{"compound": "orthorhombic zirconium disilicide", "space_group": "Cmcm, #63", "system": "C49 structure, axes c < a < b, in tension along [100], other stresses relaxed", "method": "RPBE", "true stress at 1% tensile strain [GPa]": 1.77, "true stress at 2.5% tensile strain [GPa]": 4.29, "true stress at 5% tensile strain [GPa]": 8.23, "true stress at 7.5% tensile strain [GPa]": 11.7}